Simulation summary

Task: estimate the DFT (PBEsol) result for Mg5S4Te (space group I-4m2) (+2.25% biaxial strain in the (001) plane, other dimensions held).
Answer: lowest zone-centre optic mode frequency (negative when imaginary) 52.86 cm⁻¹

Q: What does PET-MAD-S 1.6 (machine-learned potential) give for Cs2KAt3 (space group P-3m1) (remark: doubtful: it relaxed to a cell whose proportions differ from the given one's by over 8%)?
A: The C44 is 6.71 GPa, the Hill-averaged Poisson ratio is 0.339, the aggregate compressional wave velocity VP is 1.631 km/s, the polycrystalline transverse sound velocity is 0.805 km/s and the elastic Debye temperature θD is 69.22 K.

Q: What does DFT-LDA give for CoPt2 (space group Immm) (remark: doubtful: it includes the strain energy of another functional's geometry)?
A: The formation enthalpy is 0.00 eV/atom.

Task: estimate the HSE06+D3(BJ) result for TiSTe (space group P-6m2) (at 1.5 GPa).
Answer: density of electronic states g(E) within roughly 0.2 eV on either side of the Fermi level 0.454 states/eV per atom, DOS spin polarization near EF 14.88 % and maximum local spin moment 0.086 μB

Q: What does DFT (PBEsol) give for intermetallic Co9Cu2Pd (space group No. 71)?
A: The energy relative to the composition-weighted average of Co3Pd and Co3Cu in their I4/mmm forms is 2.396 meV/atom, the Hill-averaged Poisson ratio is 0.307, the aggregate compressional wave velocity VP is 6.026 km/s, the polycrystalline transverse sound velocity is 3.179 km/s and the elastic Debye temperature θD is 476.3 K.

Task: estimate the RS-DDH result for Zn3Al2S5Se (space group No. 146) (-1% (0001) biaxial strain).
Answer: theoretical smallest valence-to-conduction band gap at the same k-point 3.871 eV

Task: estimate the DFT (PBEsol) result for CuInSb (copper indium antimonide) (space group No. 129) (remark: doubtful).
Answer: intraband plasma energy for polarisation parallel to the basal plane 7.513 eV and c-axis Drude plasma frequency 6.728 eV

Task: estimate the r2SCAN meta-GGA result for B3PAsSb (space group No. 8).
Answer: CBM effective mass 0.29 m₀

Task: estimate the OFR2 result for Mg2InN (magnesium indium nitride) (space group No. 166).
Answer: density of electronic states g(E) within roughly 0.2 eV on either side of the Fermi level 0.279 states/eV per atom and mean carrier speed at the Fermi energy 5.449 10⁵ m/s

Q: What does r2SCAN meta-GGA give for Na3BiSb2Te6 (space group C2/m)?
A: The volume is 32.2 Å^3/atom.

Task: estimate the HSE06 hybrid DFT result for K2LiOCl (space group No. 123).
Answer: theoretical smallest valence-to-conduction band gap at the same k-point 3.982 eV

Q: What does HSE06 hybrid DFT give for intermetallic PdAuZn10 (space group No. 12)?
A: The formation enthalpy is -0.18 eV/atom.

Q: What does PET-OMat-S (machine-learned potential) give for TaBiV2O10 (tantalum bismuth vanadium oxide) (space group No. 38) (remark: without LO-TO splitting)?
A: The highest optical phonon frequency at Γ is 933 cm⁻¹.

Q: What does DFT (PBEsol) give for CaAg3Zn2 (space group P6/mmm)?
A: The density of electronic states g(E) within roughly 0.2 eV on either side of the Fermi level is 0.344 states/eV per atom, the Hill-averaged shear modulus GH is 33.43 GPa, the Hill Young's modulus EH is 88.27 GPa, the C11 is 118.4 GPa, the C12 is 53.70 GPa and the C13 is 65.96 GPa.

Task: estimate the r2SCAN meta-GGA result for V4GaSiN2 (space group No. 187) (remark: doubtful).
Answer: room-temperature resistivity 72.6 uOhm cm

Q: What does r2SCAN meta-GGA give for intermetallic AgCu4Sn (space group No. 216)?
A: The volume is 14.2 Å^3/atom.